First-principles data

| compound | case | functional | remark | result |
|---|---|---|---|---|
| N atom at the [1-100]-axis symmetric tilt grain boundary on the (11-23) plane of hcp Ru | one segregated atom for every 0.83 nm² of boundary | GGA-PBEsol | the same calculation in r2SCAN missed its lab check | E_seg at the most stable segregation site, relative to an interstitial site in bulk Ru (negative if bound) -1.59 eV |
| O at the Ru(0001)/Si-terminated 3C-SiC(111) coincidence interface | preferred interstitial site, one solute in every 0.76 nm², 4:3 surface cells coincident, 30° twist, SiC lattice strained by 1.4% and 1.4% | r²SCAN | not checked against measurements; an idealized interface, with no sites tried inside the SiC | energy of the segregated solute minus that of the solute on an interstitial site in bulk Ru -2.77 eV |